First-principles data

Compound & Symmetry & Case & Method & Remark & Specific surface energy [J m⁻²] \\
\hline
CaLa4Ag5 (110) & P4/mmm & 7.8 Å slab & BLYP & doubtful: it includes the strain energy of another functional's geometry & 0.65 \\
Ti5In6 (001) & Immm & 13.2 Å slab & DFT-HSE06 & doubtful: it includes the strain energy of another functional's geometry & 1.46 \\